First-principles data

Co1 Cu1 Pt1 (I4mm) by EAM (force field) => lowest optical-branch frequency at the BZ center (negative for an imaginary mode) 121.7 cm-1
ordered TaW1.5Mo0.5C3 (Cm) by PET-OMat-S (machine-learned potential) => lowest optical-branch frequency at the BZ center (negative for an imaginary mode) 129.4 cm-1
ordered Al0.5Ga0.5N (P3m1), -3% biaxial strain parallel to (11-20) by BLYP => lowest optical-branch frequency at the BZ center (negative for an imaginary mode) 181.3 cm-1
ordered Cd0.5Zn0.5S (P3m1), -3% biaxial strain parallel to (0001) by PBE => lowest optical-branch frequency at the BZ center (negative for an imaginary mode) 28.89 cm-1
Cr1 O6 Sr2 Zr1 (P4/mmm) by PET-OMat-S (machine-learned potential) => lowest optical-branch frequency at the BZ center (negative for an imaginary mode) -150.2 cm-1
Ga2 In2 N1 Sb3 (R3m) by MACE-MPA-0 (machine-learned potential) => lowest optical-branch frequency at the BZ center (negative for an imaginary mode) 28.10 cm-1
Al3 As1 P2 (P3m1), +1% axial strain along [0001] at fixed cross-section by PBE => lowest optical-branch frequency at the BZ center (negative for an imaginary mode) 54.13 cm-1, average high-frequency dielectric constant 8.621
Ag3 Ga1 (Pm-3m) by PBEsol => lowest optical-branch frequency at the BZ center (negative for an imaginary mode) 92.08 cm-1